{"formula": "TiMn₂O₆", "sg": "#162", "xc": "DFT-r2SCAN", "largest atomic moment [μB]": 2.41, "magnetisation [T]": 0.00, "lead of parallel spins over the best other order [meV per magnetic atom]": -20}
{"formula": "CdAg₂GeTe₃Se(010) slab", "sg": "#8", "xc": "DFT-r2SCAN", "remark": "on (010), next to Ag, Cd and Te", "barrier to splitting adsorbed H2 in r2SCAN [eV]": 1.04, "barrier to splitting gaseous H2 in r2SCAN [eV]": 0.965, "energy of H2's fragments side by side in r2SCAN [eV]": 0.37, "transition-state energy for splitting H2 in r2SCAN [eV]": 0.97}
{"formula": "InZn₂AgS₄", "sg": "#121", "xc": "DFT-HSE06", "calculated band gap [eV]": 2.22, "measured": "Ag0.5In0.5ZnS2 (alloy): optical gap = 1.95 eV (solid solution of ZnS and AgInS2)"}
{"formula": "ZnAg₂SiO₄", "sg": "#7", "case": "neutral oxygen-site vacancy, in the oxygen-rich limit", "xc": "r2SCAN+rVV10", "formation energy [eV]": 3.72}
{"formula": "AlCdSbTe", "sg": "#31", "xc": "r2SCAN+rVV10", "remark": "no self-trapped carrier was found", "hole self-trapping energy [eV]": 0.00}
{"formula": "SnMgAg₂S₄", "sg": "#82", "xc": "r2SCAN+rVV10", "bulk modulus [GPa]": 60}
{"formula": "Cu₂Sc₆O", "sg": "#14", "xc": "DFT-r2SCAN", "elongation of the equilibrium shape": 1.05, "flatness of the equilibrium shape": 1.029, "share of the equilibrium shape on its main form of face [%]": 20, "mean surface energy of the equilibrium shape [J/m²]": 1.56, "formation energy of a 5 nm particle [eV per atom]": -0.649, "sphericity of the equilibrium shape": 0.97}
{"formula": "CdGe₂O₅", "sg": "#63", "xc": "DFT-HSE06", "calculated band gap [eV]": 3.20}
{"formula": "ScSe₃(010) slab", "sg": "#63", "xc": "r2SCAN+rVV10", "surface energy [J/m2]": 0.20}
{"formula": "Pd₅Sr", "sg": "#191", "xc": "RPBE", "adsorption energy of C by RPBE [eV]": 2.00}
{"formula": "Zn₈Hg₁₆CSe₂₄", "sg": "#1", "case": "spin-restricted", "xc": "r2SCAN+rVV10", "formation energy [eV/atom]": -0.31}
{"formula": "PdTe5", "sg": "P2/m", "xc": "DFT-r2SCAN", "bulk modulus [GPa]": 34}